{"formula": "TaNbW2", "sg": "Fm-3m", "xc": "PBEsol", "K0 [GPa]": 258}
{"formula": "La2CF2", "sg": "P-3m1", "xc": "PET-MAD-S 1.6 (machine-learned potential)", "K0 [GPa]": 93}
{"formula": "Sn2CuSrSi", "sg": "I4mm", "xc": "PBEsol", "K0 [GPa]": 66}
{"formula": "SnGe2SiO8", "sg": "P2/m", "xc": "MACE-MPA-0 (machine-learned potential)", "K0 [GPa]": 212}
{"formula": "Sn2MgFe3", "sg": "P6/mmm", "xc": "HSE06", "remark": "doubtful", "K0 [GPa]": 71}
{"formula": "InAgZr6", "sg": "Pm-3", "xc": "SevenNet-l3i5 (machine-learned potential)", "K0 [GPa]": 93}
{"formula": "YLaSe4", "sg": "C2/m", "xc": "PET-OMAD-S+D3(BJ) (machine-learned potential)", "K0 [GPa]": 58}
{"formula": "CaRa3O4", "sg": "Cmmm", "xc": "PET-MAD-S 1.6+D3(BJ) (machine-learned potential)", "K0 [GPa]": 73}
{"formula": "Sc2TaZn6", "sg": "P6/mmm", "xc": "PBEsol", "K0 [GPa]": 110}
{"formula": "ZrHf3CN3", "sg": "Pm-3m", "xc": "PBEsol", "K0 [GPa]": 279}
{"formula": "Sr3As2", "sg": "P-3m1", "xc": "r2SCAN", "remark": "doubtful: it relaxed to a cell whose proportions differ from the given one's by over 8%", "K0 [GPa]": 25}
{"formula": "Ga2B4N3P3", "sg": "C222", "xc": "r2SCAN", "K0 [GPa]": 190}
{"formula": "HgZn3S2Se2", "sg": "Pm", "xc": "PBEsol", "K0 [GPa]": 66}
{"formula": "B2 AlCo", "sg": "Pm-3m", "observed": "bulk modulus = 162 GPa (CsCl type)", "xc": "PBEsol", "K0 [GPa]": 194}
{"formula": "ZnHgSe2", "sg": "Cm", "xc": "Stillinger-Weber (force field)", "K0 [GPa]": 58}
{"formula": "ZrAg2Cl6", "sg": "R-3", "xc": "rVV10", "K0 [GPa]": 24}
{"formula": "HfNb5Pd2", "sg": "Immm", "xc": "PBEsol", "K0 [GPa]": 180}
{"formula": "TiScN", "sg": "P-6m2", "xc": "HSE12s", "K0 [GPa]": 144}
{"formula": "KGeP", "sg": "P3m1", "xc": "PET-OMat-S+D3(BJ) (machine-learned potential)", "K0 [GPa]": 36}
{"formula": "Mg2TiAl", "sg": "P4/mmm", "xc": "HSE06", "K0 [GPa]": 74}
{"formula": "BaSrSi4", "sg": "C2221", "xc": "PET-OMAD-S (machine-learned potential)", "K0 [GPa]": 56}
{"formula": "MoTa", "sg": "Cmmm", "xc": "PBEsol", "K0 [GPa]": 245}
{"formula": "InGeS3", "sg": "P-31m", "xc": "rVV10", "K0 [GPa]": 47}
{"formula": "Pd7Sn", "sg": "Fm-3m", "xc": "HSEsol", "K0 [GPa]": 193}
{"formula": "InAsO2", "sg": "R-3m", "xc": "PBEsol", "K0 [GPa]": 131}
{"formula": "CuYCaSi", "sg": "F-43m", "xc": "HSE06", "K0 [GPa]": 62}
{"formula": "In5AlP2As4", "sg": "R3", "xc": "PBEsol", "K0 [GPa]": 62}
{"formula": "Zn3Be3TeSe5", "sg": "Cm", "xc": "MACE-MPA-0 (machine-learned potential)", "K0 [GPa]": 63}
{"formula": "AgRbTe", "sg": "P6_3/mmc", "xc": "SevenNet-l3i5 (machine-learned potential)", "K0 [GPa]": 22}
{"formula": "Cu2MgGeTe3Se", "sg": "Cm", "xc": "PET-OMAD-S (machine-learned potential)", "K0 [GPa]": 52}
{"formula": "Pd4In3Ca", "sg": "Im-3m", "xc": "r2SCAN", "K0 [GPa]": 111}
{"formula": "CdHfN2", "sg": "I41/amd", "xc": "PET-OMat-S (machine-learned potential)", "K0 [GPa]": 171}